a bilayer of α-In2Se3-type In2S3 (fourfold side down) on α-In2Se3-type In2S3 (fourfold side up) in AcBbA CbBaC stacking (sites lettered from the bottom, anions in capitals) was studied in rev-vdW-DF2 (remark: not checked against measurements; a layer's own planes slip at some shifts, so it may keep its form only by symmetry), where its calculated band gap equals 0.88 eV.